Computed values

We ran r2SCAN meta-GGA on an O atom (bonded to 1 In and 2 Ga; 3.33 Å from the defect) at interstitial H (charge +1; as a hydroxyl; nearest metals Ga at 2.3 Å, Ga at 2.6 Å, In at 2.7 Å, Ga at 2.9 Å and Ga at 3.1 Å) in low-density a-InGaZnO4 model with ρ = 4.75 g·cm⁻³ (remark: such values missed their lab check; a learned potential made the glass; includes a lasting rearrangement of the glass) and found that its ¹⁷O quadrupolar coupling constant C_Q is 5.78 MHz and its EFG tensor asymmetry is 0.20.
We ran HSE06 on r2SCAN geometries on an O atom (bonded to 1 In, 2 Ga and 1 Zn; 3.56 Å from the defect) at interstitial H (charge +1; as a hydroxyl; nearest metals Ga at 2.4 Å, Zn at 2.5 Å, Ga at 3.2 Å, In at 3.3 Å and In at 3.6 Å) in amorphous indium gallium zinc oxide with an atomic ratio of In:Ga:Zn = 1:1:2 (remark: such values missed their lab check; a learned potential made the glass) and found that its ¹⁷O quadrupolar coupling constant C_Q is 2.32 MHz.